Computed values

Hg3Be4Te7 (No. 5) | r²SCAN | average volume per atom: 27.3 Å³/atom
Si6Sb3As (R3m) | HSE06+D3 | average volume per atom: 24.1 Å³/atom